DFT results

stillwellite-type PbBPO5, neutral H(i) defect, supercell of 24 atoms by r2SCAN → largest atomic shift in the host crystal 0.527 Å
V6Ge2P (P31m), neutral V vacancy (14-fold site), 27-atom cell by r2SCAN → largest atomic shift in the host crystal 0.216 Å
YSc2O4 (Cmcm), neutral O interstitial, 42-atom cell by r2SCAN → largest atomic shift in the host crystal 0.841 Å
MnCaCl6 (C2), neutral V(Cl) defect (site 2 of 3), supercell of 32 atoms by r2SCAN+rVV10 → largest atomic shift in the host crystal 0.993 Å
rocksalt PbSe (Fm-3m), neutral Ar(i) defect, supercell of 32 atoms by r2SCAN → largest atomic shift in the host crystal 0.368 Å
Zn3RuCa2 (R-3m), neutral H(i) defect, supercell of 24 atoms by r2SCAN → largest atomic shift in the host crystal 0.131 Å
Ba6Bi3O2 (I4/mmm), neutral O interstitial, 33-atom cell by r2SCAN → largest atomic shift in the host crystal 0.427 Å
Mo2TaZrS8 (P-6m2), neutral V(S) defect (site 3 of 4), supercell of 36 atoms by r2SCAN+rVV10 (remark: doubtful: the cells may differ in a second way, such as a distortion that only some of them made, so their differences needn't come from the stated change) → largest atomic shift in the host crystal 0.209 Å
Al4AuPt3La2 (P-4m2), neutral La(i) defect, supercell of 40 atoms by r2SCAN → largest atomic shift in the host crystal 2.606 Å
Pt4TiSe5Te5 (P3m1), neutral Ti(i) defect, supercell of 45 atoms by r2SCAN+D3(BJ) → largest atomic shift in the host crystal 2.625 Å
HfSnO4 (Cmmm), neutral H interstitial, 48-atom cell by r2SCAN → largest atomic shift in the host crystal 0.244 Å
Ga2BN3 (Imm2), neutral Ga-on-N antisite (next to 1 B), 30-atom cell by r2SCAN → largest atomic shift in the host crystal 0.861 Å
rocksalt HfC, neutral N(i) defect, supercell of 54 atoms by r2SCAN → largest atomic shift in the host crystal 0.588 Å
Cu2LiKCl4 (I222), neutral Li(Cu) defect, supercell of 32 atoms by HSE06 → largest atomic shift in the host crystal 0.113 Å
O3-NaTiS2 (R-3m), neutral Na interstitial, 28-atom cell by r2SCAN → largest atomic shift in the host crystal 0.431 Å
BiSF (Pnma), neutral H(i) defect, supercell of 24 atoms by r2SCAN+D3(BJ) → largest atomic shift in the host crystal 0.353 Å
In7Te (Fm-3m), neutral N(i) defect, supercell of 32 atoms by r2SCAN → largest atomic shift in the host crystal 0.620 Å
Li14MnCuO9 (P3), neutral Li vacancy (site 4 of 6), 25-atom cell by PBEsol (remark: doubtful: a reported test of magnetic order or of stability may not show what is said of it) → largest atomic shift in the host crystal 0.971 Å
ordered In0.4Ga0.6As (Cm), neutral Ga(i) defect, supercell of 30 atoms by r2SCAN → largest atomic shift in the host crystal 0.236 Å
Ag2PtRhBa8 (P2/m), neutral Rh(i) defect, supercell of 24 atoms by r2SCAN → largest atomic shift in the host crystal 0.307 Å
CoIrSr2Si2 (P-4m2), neutral Ar(i) defect, supercell of 24 atoms by r2SCAN → largest atomic shift in the host crystal 0.211 Å
PdRb2P2 (Cmcm), neutral P(i) defect, supercell of 30 atoms by HSE06 → largest atomic shift in the host crystal 0.516 Å
Mo3VSe8 (Imm2), neutral O interstitial, 24-atom cell by rVV10 → largest atomic shift in the host crystal 0.581 Å
Rb5NaO2Te (P4/mmm), neutral Rb vacancy (14-fold site), 36-atom cell by r2SCAN → largest atomic shift in the host crystal 0.248 Å
ordered Cd0.25Zn0.75O (P21), neutral Cd(i) defect, supercell of 32 atoms by r2SCAN → largest atomic shift in the host crystal 1.453 Å
Sn2Ni (Fm-3m), neutral H(i) defect, supercell of 24 atoms by r2SCAN → largest atomic shift in the host crystal 0.108 Å
Cd6S5Se (P2/m), neutral H(i) defect, supercell of 48 atoms by r2SCAN → largest atomic shift in the host crystal 0.309 Å
PdZr2Si2 (P4/mbm), neutral Si(i) defect, supercell of 40 atoms by r2SCAN → largest atomic shift in the host crystal 0.297 Å
Zr2AuZn (I4/mmm), neutral Zr interstitial, 32-atom cell by r2SCAN → largest atomic shift in the host crystal 3.656 Å
Ni2CoSb (P4/mmm), neutral C(i) defect, supercell of 32 atoms by r2SCAN → largest atomic shift in the host crystal 0.062 Å
HMnNiO3 (Cmc21), neutral Li(i) defect, supercell of 24 atoms by r2SCAN → largest atomic shift in the host crystal 0.249 Å
TaZr2Hf2Se10 (P-3m1), neutral Hf(i) defect, supercell of 45 atoms by r2SCAN+D3(BJ) → largest atomic shift in the host crystal 0.081 Å